Calculated properties

compound	symmetry	system	method	remark	result
LiSi2N3 (110)	Cmc2_1	13.8 Å thick layer	WC	-	E_vac − E_VBM 5.47 eV
Pb4Se3S	Pm-3m	-	WC	doubtful: it includes the strain energy of another functional's geometry	ΔE_mix vs. Fm-3m PbSe and Fm-3m PbS 9.504 meV per atom
GeSiCSn (11-20)	R3m	3.7 Å thick layer	PET-MAD-S 1.6 (machine-learned potential)	-	specific surface energy 0.97 J m-2
GeHf3Sn2N8	Pm	-	GGA-PBE	-	V/N 15.9 Å³ per atom